Computed values

Calculations on the (001) surface plane of monoclinic RuNiGe2 in P2_1/m, No. 11 (6.3 Å thick film) with PET-OMat-S (machine-learned potential) yield a surface energy of 1.41 J/m².

Calculations on the (100) surface of HfZrC in Pmn21 (10.0 Å film) with r2SCAN meta-GGA (remark: doubtful: it includes the strain energy of another functional's geometry) yield a surface energy of 2.62 J/m².

With SevenNet-0 (machine-learned potential), we obtain for the (10-11) surface plane of hexagonal HfFe6Ge6 in P6/mmm, No. 191 (3.8 Å thick film) (remark: not the ground state) a surface energy of 1.25 J/m².

With DFT (PBE), we obtain for the (001) surface plane of cubic copper in Fm-3m, No. 225 (5.4 Å thick film) a surface energy of 1.45 J/m². Measurements on Cu (Fm-3m) find a mean surface energy of 1.72 J/m² (polycrystal).

With DFT-LDA, we obtain for the (0001) surface plane of dhcp cobalt in P6_3/mmc, No. 194 (6.0 Å thick film) (remark: doubtful: it includes the strain energy of another functional's geometry) a surface energy of 2.77 J/m². Experimentally, Co (phase not stated) has a mean surface energy of 2.282 J/m² (high temperature, printed temperature unit doubtful).

With DFT (PBEsol), we obtain for the (110) surface plane of cubic ZrCoBi in F-43m, No. 216 (4.3 Å thick film) a surface energy of 1.53 J/m².

Calculations on the (001) surface of rutile VO2 in P42/mnm (6.8 Å film) with WC yield a surface energy of 1.47 J/m².

Calculations on the (001) surface of Pb3S2Se in Immm (12.7 Å film) with PET-OMAD-S (machine-learned potential) yield a surface energy of 0.41 J/m².